formula  symmetry  system  method  density of states within about 0.4 eV of the Fermi energy [states/eV per atom]
NbS<sub>2</sub>Se<sub>2</sub>V  No. 164  nonmagnetic calculation  r²SCAN+rVV10  0.581